Simulation summary

We ran PBEsol on HSE06 geometries on C on Si's site next to interstitial C in diamond cubic Si (space group Fd-3m) (charge -1, spin 1/2, about C2v symmetry) and found that its integrated spin density summed over all C sites is 0.48 electrons and its integrated spin density summed over all Si sites is 0.52 electrons.
We ran r²SCAN+rVV10 on the etch step CH3F(g) → CH3 (on 2 Ni) + F (on 1 Si) (CH3F breaking its C-F bond) on clean NiSi(010) (Pnma setting, b the shortest axis) (1.13 nm² supercell) (remark: not checked against measurements; the surface is metastable, as it has a lower form) and found that its activation barrier relative to the adsorbed state is 0.55 eV, its TS energy relative to separated reactants is 0.19 eV, its barrier height for the reverse reaction is 2.44 eV and its overall energy barrier (largest energy rise from any state to any later state) is 0.55 eV.